{"formula": "a (110) superlattice of perovskite SrTiO3 and SrZrO3", "case": "1 and 3 cation planes in turn, stress-free, space group P21, pseudocubic axes a ≤ b", "xc": "PBEsol on r2SCAN+rVV10 geometries", "remark": "not checked against measurements", "average a-axis dynamical effective charge of zirconium [e]": 6.13, "mean Born effective charge Z*bb of Zr [e]": 6.14, "average c-axis Born charge of zirconium [e]": 5.95, "average a-axis dynamical effective charge of oxygen [e]": -2.87, "mean Born effective charge Z*bb of O [e]": -2.87, "average c-axis Born charge of oxygen [e]": -2.74}